Computed values

HSE06 on r²SCAN geometries run on amorphous In-Ga oxide (In:Ga = 3:1), O atom (bonded to 4 In; to 3 In without the defect; 2.70 Å from the defect) at interstitial H (charge -1; as H on metal; nearest metals In at 1.8 Å, In at 2.2 Å, In at 2.5 Å, In at 3.0 Å and In at 3.1 Å) (remark: such values missed their lab check; a learned potential made the glass; usually not the lowest form at this charge) finished: quadrupole coupling C_Q of ¹⁷O = -2.60 MHz
r2SCAN run on amorphous In-Ga-Zn oxide (In:Ga:Zn = 1:1:4), Zn atom (bonded to 3 O; to 4 O without the defect; 1.78 Å from the defect) at an O vacancy (charge 0; the missing O was bonded to 4 Zn; nearest metals Zn at 1.5 Å, Zn at 1.8 Å, Zn at 1.9 Å, Zn at 2.8 Å and Zn at 3.3 Å) (remark: such values missed their lab check; a learned potential made the glass; the sign means little, as η is near 1) finished: quadrupole coupling C_Q of ⁶⁷Zn = 13.0 MHz, field-gradient asymmetry η = 1
LDA on r²SCAN geometries run on cubic BAs (boron arsenide) (space group F4̄3m), 1/2[11̄0](111) slip, shuffle set, p = 2×10²⁰ cm⁻³ (remark: not checked against measurements) finished: unstable stacking fault energy (also relaxed sideways) = 2801 mJ/m²
vdW-DF-cx run on fcc Cu(111) / one sheet of h-BN / fcc Cu(111) junction, listed from the bottom up, strained by up to 0.3%, close-packed rows parallel, the two leads twinned, taking the sheet's zigzag rows (remark: the same calculation in r2SCAN missed its lab check; an idealized interface) finished: work of adhesion (between the h-BN and the upper Cu) = 0.57 J/m²
B2GP-PLYP-D3(BJ)//ωB97X-D3(BJ) run on WOCl + Cl⁻ channel of DEA to gaseous WOCl₂ (remark: not checked against measurements; a ground state's spin is unsure) finished: thermochemical threshold energy at 0 K = 1.20 eV
HSE06 run on double Se vacancy on adjacent sites of the same plane in free-standing monolayer 1T-ZrSe₂ (remark: depends on the cell's size; not checked against measurements) finished: binding energy (positive if they attract) (between neutral defects) = -0.22 eV
ωB97M-V//ωB97X-D3(BJ) run on gaseous BBr2I, name: dibromoiodoborane finished: I 5p share of the orbital emptied by vertical ionization = 83 %, Br 4p share of the orbital emptied by vertical ionization = 16 %, root-mean-square radius of the orbital emptied by vertical ionization = 1.9 Å
BEEF-vdW on rescaled rev-vdW-DF2 geometries run on substitutional F at a top-layer Si site of Ni/Si-terminated NiSi(010), lattice parameters b < a < c, F moves off the lattice site on relaxation (remark: the same calculation in rev-vdW-DF2 missed its lab check on pure metals; metastable, as the impurity lies lower away from the site) finished: substitution energy (F taken from gaseous HF minus ½ H2, Si returned to solid Si) = 0.14 eV, segregation energy (from the like site 5.0 Å deep, negative if this site is favored) = -2.49 eV
ωB97M-V//ωB97X-D3(BJ) run on the gas-phase dissociation NiCpF → NiCp + F (remark: not checked against measurements) finished: bond dissociation energy at 0 K = 5.11 eV
r2SCAN run on amorphous form of Ga₂O₃, O atom (bonded to 3 Ga; 2.24 Å from the defect) at an O vacancy (charge +2; the missing O was bonded to 4 Ga; nearest metals Ga at 2.1 Å, Ga at 2.2 Å, Ga at 2.3 Å, Ga at 2.4 Å and Ga at 3.3 Å) (remark: not checked against measurements; a learned potential made the glass; without the cell's charged background, about 0.2 eV higher per unit of positive charge; with the core hole its sign may differ) finished: initial-state O 1s binding-energy shift (relative to its element's mean in the defect-free film) = 0.77 eV, initial-state O 1s binding-energy shift (relative to the same atom without the defect) = 0.47 eV
LAK on r²SCAN geometries run on a-In-Zn-O (cation ratio In:Zn = 5:1), O atom (bonded to 4 In at 2.11 to 2.38 Å), quenched sample no. 1, free of defects (remark: such values missed their lab check; a learned potential made the glass) finished: quadrupole coupling C_Q of ¹⁷O = -2.17 MHz
ωB97M-V//ωB97X-D3(BJ) run on gas-phase dissociative electron attachment e⁻ + Se(iPr)Cl → SeCl⁻ + iPr (remark: not checked against measurements) finished: thermochemical threshold energy at 0 K = 0.13 eV